[r2SCAN ΔSCF on r2SCAN+rVV10 geometries] p(2×1)-O/Mo(110) (0.5 ML, threefold hollow), surface Mo atom (bonded to O and 10 Mo, and to O of the adsorbate; 1.1 Å below the adsorbate-free surface's top heavy atom) beside intact adsorbed acetic acid, coverage 0.89 per nm²: Mo 3d5/2 XPS peak position on a Fermi-referenced binding-energy scale calibrated with one measured line = 228.19 eV, Mo 3d5/2 CLS relative to the substrate component = 0.30 eV, Mo 3d5/2 initial-state shift vs. the substrate line = 0.44 eV, final-state contribution to the Mo 3d5/2 core-level shift relative to the substrate peak = -0.14 eV